Within MACE-MPA-0 (machine-learned potential), the (11-20) surface of InAlAsSb (space group R3m) (5.9 Å film) is found to have a surface energy σ of 0.4 J/m^2.

Within PBE+D3(BJ), a two-dimensional structure of TiSn$_2$Se$_6$ (space group R-3, no. 148) (2-layer) is found to have an energy of cleavage of 0.4 J/m^2.

Within PW91, Sn$_3$Si$_5$ (space group P-43m, no. 215) (remark: doubtful: it includes the strain energy of another functional's geometry) is found to have an E$_f$ of 0.1 eV/atom.

Within DFT (PBE), Zn$_2$InGa$_3$O$_8$ (space group Cm, no. 8) is found to have a volume per atom of 12 Å³ per atom.